Simulation summary

crystal & space group & case & theory & result \\
\hline
TiCo7 & P-6m2 & +0.75% biaxial strain in the (0001) plane & PBEsol+DMFT & largest screened d-shell local moment in the paramagnetic phase 0.530 Bohr magnetons; max. d-shell μ$_{inst}$ 1.617 Bohr magnetons; quasiparticle mass enhancement 1.750 \\
S$_{4}$VZr & P-3m1 & - & PBEsol+DMFT & largest screened d-shell local moment in the paramagnetic phase 0.926 Bohr magnetons; max. d-shell μ$_{inst}$ 1.917 Bohr magnetons; quasiparticle mass enhancement 1.829 \\
Ba$_{3}$O$_{9}$Rh$_{2}$Sr & P-3m1 & at 3 GPa & PBEsol+DMFT & largest screened d-shell local moment in the paramagnetic phase 1.145 Bohr magnetons; max. d-shell μ$_{inst}$ 1.780 Bohr magnetons \\
Al$_{2}$CoPd$_{6}$ & Fmmm & - & PBEsol+DMFT & largest screened d-shell local moment in the paramagnetic phase 1.854 Bohr magnetons; max. d-shell μ$_{inst}$ 1.960 Bohr magnetons \\
Cu$_{4}$Ni$_{4}$Ru & I4/mmm & - & PBEsol+DMFT & largest screened d-shell local moment in the paramagnetic phase 0.654 Bohr magnetons; max. d-shell μ$_{inst}$ 1.585 Bohr magnetons; quasiparticle mass enhancement 1.863 \\
Ge$_{5}$Mn$_{12}$ & R32 & - & PBEsol+DMFT & largest screened d-shell local moment in the paramagnetic phase 1.947 Bohr magnetons; max. d-shell μ$_{inst}$ 2.646 Bohr magnetons \\
AuCd$_{2}$Co$_{2}$RhTa$_{2}$ & P-4m2 & +2% biaxial strain in the (110) plane & PBEsol+DMFT & largest screened d-shell local moment in the paramagnetic phase 0.762 Bohr magnetons; max. d-shell μ$_{inst}$ 1.546 Bohr magnetons; quasiparticle mass enhancement 1.796 \\
PrRhNiPbSb & P4/nmm & - & PBEsol+DMFT & largest screened d-shell local moment in the paramagnetic phase 0.128 Bohr magnetons; max. d-shell μ$_{inst}$ 1.174 Bohr magnetons; quasiparticle mass enhancement 1.145 \\